{"formula": "pristine Mo(110)", "case": "reaction Mo(NMe2)4 → C8H23MoN4* + H* (by C-H scission; Mo(NMe2)4 = tetrakis(dimethylamido)molybdenum) at a full inhibitor layer of aniline (bound by aniline → C6H6N* + ½ H2; 2.6 per nm²), less one molecule per cell,, 1.54 nm² surface unit cell", "xc": "r2SCAN+rVV10", "remark": "not checked against measurements", "ETS − E(separated reactants) [eV]": -0.41, "change in transition-state energy due to the inhibitor (inhibited − uninhibited, most favorable site on each) [eV]": 3.54, "energy change of reaction from isolated reactants to adsorbed products [eV]": -1.54}
{"formula": "organosilicate glass (SiCOH) with one methyl group to each Si (modelled as Si22C22O33H66)", "case": "reaction Si-CH3 + NH3 → Si-NH2 + CH4 of one molecule with one Si-CH3 bond, mean over 2 typical bonds", "xc": "PBE0-D3(BJ) on r2SCAN+rVV10 geometries", "remark": "barely checked against measurements; the glass is a bond-switching model; probably about 0.2 eV too low, to judge by coupled cluster on molecules; the molecule may have easier ways to react", "transition-state energy relative to the gas-phase molecule and pristine glass [eV]": 2.37}
{"formula": "amorphous SiO2 surface bearing 4.1 OH groups per nm²", "case": "reaction [CH3O3S]* + HfCl4 → Cl* + [CH3O3S]HfCl3 at a full inhibitor layer of methanesulfonic acid (bound by MeSO3H + OH* → CH3SO3* + H2O; 3.4 per nm²), less one molecule per cell,, 1.45 nm² surface unit cell", "xc": "optB88-vdW//r2SCAN+rVV10", "remark": "not checked against measurements; an unconfirmed saddle; one patch of a glass that a learned potential made; the slab has a lower form", "ETS − E(separated reactants) [eV]": -0.20, "ΔE‡ (from the adsorbed state) [eV]": 0.96}
{"formula": "H-precovered 4H-SiC(000-1) surface with bilayer steps, bare only where the reaction needs open sites", "case": "reaction SiH2(g) → SiH2* (addition to dangling bonds; the Si atom bridges the two sites) at two neighbouring atoms of a step's edge (bare Si and bare Si), surface cell area 2.62 nm²", "xc": "RPBE//r2SCAN+rVV10", "remark": "r2SCAN+rVV10 missed its lab check on barriers; a spin crossing wasn't calculated; a structure isn't fully relaxed; its electronic state is in doubt; the saddle may be that of another motion", "saddle-point energy relative to the separated reactants [eV]": -2.06}
{"formula": "TiN(111):NH (one NH in each N site of the next layer to grow)", "case": "reaction N-H* + MoO2Cl2 → N-MoO2Cl* + HCl, 0.93 nm² surface unit cell", "xc": "r2SCAN+rVV10", "remark": "this method missed its lab check on barriers", "ETS − E(separated reactants) [eV]": 0.14}
{"formula": "OH-covered Cu2O(100) (5.6 bridging OH per nm²), a model for native Cu oxide", "case": "reaction O-H* + HfCl4 → O-HfCl3* + HCl at a full inhibitor layer of acetylacetone (enol) (bound by Hacac + OH* → C5H7O2* + H2O; 2.8 per nm²), 1.43 nm² surface unit cell", "xc": "rev-vdW-DF2//r2SCAN+rVV10", "remark": "not checked against measurements", "ETS − E(separated reactants) [eV]": 0.88, "ΔE‡ (from the adsorbed state) [eV]": 1.18, "change in transition-state energy due to the inhibitor (inhibited − uninhibited, most favorable site on each) [eV]": 1.40, "energy change of reaction from isolated reactants to adsorbed products [eV]": 0.74, "ΔE, separated reactants → separated products [eV]": 0.27}
{"formula": "OH-terminated a-MoO3 (4.1 OH/nm²) as a model for molybdenum native oxide", "case": "reaction [C6H6N]* + Hf(NMe2)4 → NMe2* + [C6H6N]Hf(NMe2)3 (Hf(NMe2)4 = tetrakis(dimethylamido)hafnium) at a full inhibitor layer of aniline (bound by aniline + OH* → C6H6N* + H2O; 2.7 per nm²), 1.46 nm² surface unit cell", "xc": "HSE06-D3(BJ)//r2SCAN+rVV10", "remark": "not checked against measurements; a structure isn't fully relaxed; an inhibitor lifts off the surface, over an unknown barrier; from a constrained structure, not a true saddle; its electronic state is in doubt; one patch of a glass that a learned potential made", "ETS − E(separated reactants) [eV]": -1.10, "ΔE‡ (from the adsorbed state) [eV]": 0.87}
{"formula": "pristine W(110)", "case": "reaction [C2H5O]* + Mo(CO)6 → [C2H5O]Mo(CO)5* + CO at a full inhibitor layer of ethanol (bound by EtOH → C2H5O* + ½ H2; 6.7 per nm²), 1.48 nm² surface unit cell", "xc": "rev-vdW-DF2//r2SCAN+rVV10", "remark": "not checked against measurements; from a constrained structure, not a true saddle", "ETS − E(separated reactants) [eV]": 4.60, "ΔE‡ (from the adsorbed state) [eV]": 4.94}
{"formula": "amorphous TiO2 with 4.1 OH per nm²", "case": "reaction O-[C4H12NSi]* + MoCl5 → O-MoCl4* + [C4H12NSi]Cl* at a full inhibitor layer of bis(dimethylamino)dimethylsilane (bound by SiMe2(NMe2)2 + H* → SiC4H12N* + C2H7N; 2.0 per nm²), less one molecule per cell,, 1.46 nm² cell", "xc": "r2SCAN+rVV10", "remark": "not checked against measurements; an unconfirmed saddle; one patch of a glass that a learned potential made", "ETS − E(separated reactants) [eV]": 0.13, "ΔE‡ (from the adsorbed state) [eV]": 1.67}
{"formula": "amorphous HfO2 with 6.7 OH per nm²", "case": "reaction [C2H3O2]* + Hf(MeCp)2Me2 → Me* + [C2H3O2]Hf(MeCp)2Me* (Hf(MeCp)2Me2 = dimethylbis(methylcyclopentadienyl)hafnium) at a full inhibitor layer of acetic acid (bound by AcOH + OH* → C2H3O2* + H2O; 6.7 per nm²), 1.19 nm² cell", "xc": "HSE06-D3(BJ)//r2SCAN+rVV10", "remark": "not checked against measurements; from a constrained structure, not a true saddle; one patch of a glass that a learned potential made", "ETS − E(separated reactants) [eV]": 1.26, "ΔE‡ (from the adsorbed state) [eV]": 2.13}
{"formula": "pristine Cu(111)", "case": "reaction [CHO2]* + Hf(NMe2)4 → NMe2* + [CHO2]Hf(NMe2)3* (Hf(NMe2)4 = tetrakis(dimethylamido)hafnium) at a full inhibitor layer of HCOOH (bound by HCOOH → CHO2* + ½ H2; 6.7 per nm²), 1.48 nm² surface unit cell", "xc": "r2SCAN+rVV10", "remark": "not checked against measurements; from a constrained structure, not a true saddle", "ETS − E(separated reactants) [eV]": 0.19, "ΔE‡ (from the adsorbed state) [eV]": 1.09}
{"formula": "Si2N2O (amorphous, surface groups per nm²: 1.7 NH2, 3.4 OH, 3.4 NH)", "case": "etch step (*NH)2(*O)Si(OH) + HCl(g) → (*NH)(*O)SiCl(OH) + *NH2 (HCl breaking the Si-N back bond), at the Si atom initially bonded to two O (1.62, 1.66 Å) and two N (1.70, 1.73 Å), 1.73 Å bond cleaved, 1.18 nm² surface cell", "xc": "RPBE//r2SCAN+rVV10", "remark": "r2SCAN+rVV10 missed its lab check on barriers; a higher saddle may lie on the way; its edge-sharing tetrahedra may be unusually reactive; one patch of a glass that a learned potential made; one site of one small amorphous model; the saddle covers only a later part of the step; the surface is metastable, as it has a lower form", "relative TS energy (separated reactants = 0) [eV]": 0.52}
{"formula": "a-Si3N4 slab terminated by NH2 (4.3 nm⁻²) and NH (4.3 nm⁻²)", "case": "reaction [C5H7O2]* + Hf(NEtMe)4 → NEtMe* + [C5H7O2]Hf(NEtMe)3 (Hf(NEtMe)4 = tetrakis(ethylmethylamido)hafnium) at a full inhibitor layer of acetylacetone (enol) (bound by Hacac + NH2* → C5H7O2* + NH3; 3.4 per nm²), less one molecule per cell,, 1.16 nm² surface unit cell", "xc": "r2SCAN+rVV10", "remark": "not checked against measurements; from a constrained structure, not a true saddle; its edge-sharing tetrahedra may be unusually reactive; one patch of a glass that a learned potential made; the slab has a lower form", "ETS − E(separated reactants) [eV]": 2.81}
{"formula": "amorphous phase of SrTiO3", "case": "reaction Sr-O + H2O → Sr-OH + H-O of one molecule with one Sr-O bond, at one typical 2.59 Å bond of the attacked SrO7 unit, leaving-group O attached to 1 Ti and 3 Sr, its other bonds at 89°, 97° and 110° to this one", "xc": "PBE0-D3(BJ) on r2SCAN+rVV10 geometries", "remark": "barely checked against measurements; a learned potential made the glass; other bonds change too; probably about 0.2 eV too low, to judge by coupled cluster on molecules; the search is unsure in glasses with a metal; the attacked bond doesn't fully break", "transition-state energy relative to the gas-phase molecule and pristine glass [eV]": 0.18, "activation energy relative to the molecule's lowest-energy state next to the bond [eV]": 0.37}
{"formula": "pristine Ru(0001)", "case": "reaction HfCp(NMe2)3 → C11H22HfN3* + H* (by C-H scission; HfCp(NMe2)3 = (cyclopentadienyl)tris(dimethylamido)hafnium) at a full inhibitor layer of isopropanol (bound by iPrOH → C3H7O* + ½ H2; 3.8 per nm²), 1.57 nm² surface unit cell", "xc": "r2SCAN+rVV10", "remark": "not checked against measurements; the inhibitors move aside, over an unknown barrier", "ETS − E(separated reactants) [eV]": 0.34, "ΔE‡ (from the adsorbed state) [eV]": 1.01, "change in transition-state energy due to the inhibitor (inhibited − uninhibited, most favorable site on each) [eV]": 3.40, "energy change of reaction from isolated reactants to adsorbed products [eV]": -0.39}
{"formula": "Si28B6P4O75 glass (a borophosphosilicate with Si, B and P in the atomic proportions 14:3:2)", "case": "reaction P-O + HF → P-F + H-O of one molecule with one P-O bond, at a representative 1.57 Å P–O bond, attacked P coordinated by 4 O, leaving O by 1 P and 1 Si, P–O–Si angle 134°", "xc": "rev-vdW-DF2 on r2SCAN+rVV10 geometries", "remark": "barely checked against measurements; the glass is a bond-switching model; other bonds change too; probably about 0.2 eV too low, to judge by coupled cluster on molecules; the highest of 2 saddles; the H passes by way of another atom; a higher saddle may lie on the way", "transition-state energy relative to the gas-phase molecule and pristine glass [eV]": 0.88, "activation energy relative to the molecule's lowest-energy state next to the bond [eV]": 1.42}
{"formula": "hydrogenated amorphous SiCN with 39 atomic percent hydrogen (simulated as Si36N22C28H54)", "case": "reaction Si-H + HBr → Si-Br + H2 of one molecule with one Si-H bond, arithmetic mean across 3 typical bonds", "xc": "r2SCAN+rVV10", "remark": "barely checked against measurements; the glass is a bond-switching model; probably about 0.2 eV too low, to judge by coupled cluster on molecules", "transition-state energy relative to the gas-phase molecule and pristine glass [eV]": 0.87, "activation energy relative to the molecule's lowest-energy state next to the bond [eV]": 1.34}
{"formula": "amorphous phase of Zr2Al2O7", "case": "reaction Al-O + NH3 → Al-NH2 + H-O of one molecule with one Al-O bond, single typical site, bond length 1.96 Å, target Al coordination: 5 O, leaving O coordination: 1 Al and 2 Zr, angles to the bond at O: 102°, 139°", "xc": "r2SCAN+rVV10", "remark": "barely checked against measurements; a learned potential made the glass; other bonds change too; probably about 0.2 eV too low, to judge by coupled cluster on molecules; the search is unsure in glasses with a metal; the attacked bond doesn't fully break", "transition-state energy relative to the gas-phase molecule and pristine glass [eV]": 2.40, "activation energy relative to the molecule's lowest-energy state next to the bond [eV]": 1.27}
{"formula": "bare C54-TiSi2(001)", "case": "reaction Hf(NMe2)4 → Hf(NMe2)3* + NMe2* (Hf(NMe2)4 = tetrakis(dimethylamido)hafnium) at a full inhibitor layer of pyridine (bound by pyridine → C5H4N* + H*; 3.8 per nm²), less one molecule per cell,, 1.57 nm² cell", "xc": "rev-vdW-DF2//r2SCAN+rVV10", "remark": "not checked against measurements; an unconfirmed saddle; the inhibitors move aside, over an unknown barrier; the slab has a lower form", "ETS − E(separated reactants) [eV]": 2.08, "ΔE‡ (from the adsorbed state) [eV]": 2.91, "change in transition-state energy due to the inhibitor (inhibited − uninhibited, most favorable site on each) [eV]": 4.69}
{"formula": "hydrogen-free a-SiOC containing 9 at.% carbon (Si42C10O64 cell)", "case": "reaction Si-O + HF → Si-F + H-O of one molecule with one Si-O bond, site selected as typical, Si–O distance 1.63 Å, first shell of 4 O for the attacked Si and 2 Si for the leaving O, Si–O–Si = 134°", "xc": "PBE0-D3(BJ) on r2SCAN+rVV10 geometries", "remark": "barely checked against measurements; the glass is a bond-switching model; probably about 0.2 eV too low, to judge by coupled cluster on molecules; the attacked bond doesn't fully break", "transition-state energy relative to the gas-phase molecule and pristine glass [eV]": 0.89, "activation energy relative to the molecule's lowest-energy state next to the bond [eV]": 1.14}
{"formula": "amorphous Al2O3", "case": "reaction Al-O + H2O → Al-OH + H-O of one molecule with one Al-O bond, at one 1.95 Å bond picked as typical, with the attacked Al bonded to 5 O, and the leaving O to 3 Al at angles of 98° and 121° to the bond", "xc": "r2SCAN on r2SCAN+rVV10 geometries", "remark": "barely checked against measurements; a learned potential made the glass; other bonds change too; probably about 0.2 eV too low, to judge by coupled cluster on molecules; the search is unsure in glasses with a metal; includes a lasting rearrangement of the glass", "transition-state energy relative to the gas-phase molecule and pristine glass [eV]": 2.31}
{"formula": "Si40C44H60 model of a-SiC:H at 42 at% H", "case": "reaction Si-H + NH3 → Si-NH2 + H2 of one molecule with one Si-H bond, arithmetic mean across 3 typical bonds", "xc": "rev-vdW-DF2 on r2SCAN+rVV10 geometries", "remark": "barely checked against measurements; the glass is a bond-switching model; probably about 0.2 eV too low, to judge by coupled cluster on molecules; at some sites a higher saddle may lie on the way", "transition-state energy relative to the gas-phase molecule and pristine glass [eV]": 2.03, "activation energy relative to the molecule's lowest-energy state next to the bond [eV]": 2.08}
{"formula": "amorphous phase of Na2Si2O5", "case": "reaction Na-O + H2O → Na-OH + H-O of one molecule with one Na-O bond, at one typical 2.33 Å bond of the attacked NaO5 unit, leaving-group O attached to 1 Si and 3 Na, its other bonds at 94°, 101° and 113° to this one", "xc": "rev-vdW-DF2 on r2SCAN+rVV10 geometries", "remark": "barely checked against measurements; a learned potential made the glass; other bonds change too; probably about 0.2 eV too low, to judge by coupled cluster on molecules; the search is unsure in glasses with a metal; the attacked bond doesn't fully break", "transition-state energy relative to the gas-phase molecule and pristine glass [eV]": 0.80, "activation energy relative to the molecule's lowest-energy state next to the bond [eV]": 1.42}
{"formula": "amorphous Ta2O5", "case": "reaction Ta-O + NH3 → Ta-NH2 + H-O of one molecule with one Ta-O bond, at one 2.02 Å bond picked as typical, with the attacked Ta bonded to 6 O, and the leaving O to 2 Ta at an angle of 167° to the bond", "xc": "r2SCAN+rVV10", "remark": "barely checked against measurements; a learned potential made the glass; other bonds change too; probably about 0.2 eV too low, to judge by coupled cluster on molecules; the search is unsure in glasses with a metal; the attacked bond doesn't fully break; a higher saddle may lie on the way", "transition-state energy relative to the gas-phase molecule and pristine glass [eV]": 1.73}